Computed values

Q: What does HSE06 hybrid DFT give for the tin-indium pair (Sn_Hf–In_Hf) in monoclinic HfO2 (charge 0, spin 1/2, about C1 symmetry, nucleus: Hf with 7 O at 2.03 to 2.21 Å, 2.14 Å from the atom with the most spin) (remark: a lower, rearranged state exists; the isotropic part lacks core polarization)?
A: The isotropic ¹⁷⁷Hf hyperfine coupling a is -18.7 MHz and the axial ¹⁷⁷Hf hyperfine coupling b (A∥ = a + 2b) is -0.78 MHz.